Computed values

compound	symmetry	case	theory	average phonon linewidth-to-frequency ratio at 600 K from the Boltzmann transport equation with a machine-learned interatomic potential [%]	relative weight of the Wigner coherence term in κ_lat at 600 K (BTE with an ML interatomic potential) [%]	4-phonon scattering normalised by total scattering for heat-transporting modes at 600 K (phonon Boltzmann equation, MLFF) [%]	phonon mean free path at 50% cumulative lattice thermal conductivity at 600 K (BTE, machine-learning potential) [nm]
AlCo3Mn2	Cmmm, orthorhombic	temperature: 600	Boltzmann equation in PET-OMat, on a structure that the potential relaxed and DFT didn't	1.11	3.13	17.7	10.9
CrVO4-type VPO4	Cmcm, orthorhombic	temperature: 600	Boltzmann equation in PET-OMat, on a structure that the potential relaxed and DFT didn't	2.48	5.70	8.1	15.7